compound, space group, system, method, result
SnGeSi, P3m1, "Bi substituting for Ge (next to 3 Ge and 1 Sn), 1 in 8", DFT (PBEsol), unit-cell parameter a 4.221 Å; lattice constant c 10.27 Å; mean distance between the dopant and its 4 nearest neighbours 2.809 Å; change in cell volume per atom 3.066 %
GaAlAsBi, "R3m, no. 160", -, DFT-LDA, unit-cell parameter a 4.206 Å; lattice constant c 20.71 Å; theoretical density 5.974 g/cm3; mean nearest-neighbor separation 2.514 Å; shortest interatomic contact 2.440 Å